Simulation summary

| compound | space group | case | theory | remark | result |
|---|---|---|---|---|---|
| orthorhombic CaZrSi2(010) | Amm2 | thickness t = 6.1 Å | r²SCAN | doubtful: it includes the strain energy of another functional's geometry | surface energy 1.61 J/m2 |
| rhombohedral cadmium titanate (CdTiO3) | R3c | - | PBEsol | - | mean electronic relative permittivity 6.466; long-wavelength refractive index (mean over directions) 2.543; birefringence (extraordinary less ordinary index) -0.165 |
| θ-tantalum nitride(11-20) | - | thickness t = 5.9 Å | PBE | - | density of states within about 0.2 eV of the Fermi level 0.552 states/eV per atom |
| rhombohedral lithium gallium telluride (LiGaTe2) | R3m | (11-20) facet, thickness t = 19.8 Å | SevenNet-l3i5 (machine-learned potential) | - | surface energy 0.10 J/m2 |